Calculated properties

r²SCAN+rVV10 predicts that CsLiHg2Br6 [R-3] has an E_hull of 46 meV atom⁻¹, a cohesive energy per atom of 2.34 eV/atom, a density of 4.74 g cm⁻³ and a formation enthalpy with spin-orbit coupling of -1.052 eV/atom.
Experiment gives Ni (Fm-3m) a C11 of 250 GPa (single crystal, 298 K, demagnetised), a C12 of 147.3 GPa (single crystal, 293 K, adiabatic) and a C44 of 124.7 GPa (single crystal, 293 K, adiabatic). r2SCAN meta-GGA gives Ni (nickel) [Fm-3m] a stiffness matrix element C11 of 311 GPa, a stiffness matrix element C12 of 174 GPa and a stiffness matrix element C44 of 147 GPa.
r2SCAN meta-GGA gives La8Rh2IrPt [P2/m] a volume of 33.8 Å³/atom.
r2SCAN meta-GGA predicts that LaTiPd6 [P4/mmm] (remark: metallic, and in good metals electrons carry most of the heat) has a bulk-to-shear modulus ratio of 2.46, a longitudinal wave velocity of 4.68 km s⁻¹, a shear sound velocity of 2.40 km s⁻¹, a Debye sound velocity vD of 2.69 km s⁻¹, a Debye temperature of 314 K and a minimum lattice thermal conductivity of 0.81 W m-1 K-1.
r2SCAN meta-GGA gives scheelite-type hafnium germanate a stiffness matrix element C11 of 443 GPa, a stiffness matrix element C12 of 183 GPa, a stiffness matrix element C13 of 144 GPa, a stiffness matrix element C33 of 341 GPa, a stiffness matrix element C44 of 84.1 GPa and a stiffness matrix element C66 of 114 GPa.
r2SCAN meta-GGA gives ScZrNS [R3m] a volume of 14.7 Å³/atom.
r²SCAN+rVV10 predicts that Ag2CdGeTe2Se2 [Fmm2] has a wavelength of the reflectance dip of 530 nm and a R_min at the reflectivity dip of 25 %.
r2SCAN meta-GGA predicts that Y2V4Si3C3 [C2/c] has an E_f of -0.62 eV/atom.
r2SCAN meta-GGA gives Hf2MoMn3 [R-3m] a Mo–Mn nearest-neighbor distance of 2.50 Å and a Hf–Mn nearest-neighbor distance of 2.91 Å.
r2SCAN meta-GGA gives Ca2MgAg [P4/mmm] an interband contribution to ε2 at 3 eV of 4.1 and an interband contribution to ε2 at 5 eV of 2.5.
r²SCAN+U+rVV10 gives CrRhCl6 [C2] an average chromium spin moment with its induced spin polarisation included of 3 μB.
r²SCAN+U predicts that Li4NiGeO6 [C2] has an electric field gradient Vzz at Ni of -0.25 ×10²¹ V/m², an asymmetry parameter of the electric field gradient at Ni of 0.98, a magnitude of CQ(Ni) of 0.975 MHz, a highest NQR transition frequency for Ni of 0.560 MHz, an electric field gradient Vzz at Ge of 1.48 ×10²¹ V/m² and an asymmetry parameter of the electric field gradient at Ge of 0.31.
r2SCAN meta-GGA predicts that Pd2CuZn9 [P-1] has a stiffness matrix element C45 of 3.2 GPa, a stiffness matrix element C46 of 5.2 GPa and a stiffness matrix element C56 of 2.3 GPa.
r²SCAN+U predicts that MgCr2O6 [C2/m] has a mean net atomic charge of Mg from Bader analysis of 1.78 e, a mean net atomic charge of Cr from Bader analysis of 2.15 e and a mean net atomic charge of O from Bader analysis of -1.02 e.
r2SCAN meta-GGA gives TlPdF4 [C2/c] a Néel transition temperature of 56 K, a magnetic transition temperature from mean-field theory (MFT) of 130 K, a Curie-Weiss temperature θCW of -130 K, a spin-wave bandwidth of 67 meV and a speed of the fastest magnons of 28 km s⁻¹.
r²SCAN+U gives ZnNiAs2O7 [P21/c] a magnitude of CQ(Ni) of 26.2 MHz and a highest NQR transition frequency for Ni of 13.3 MHz.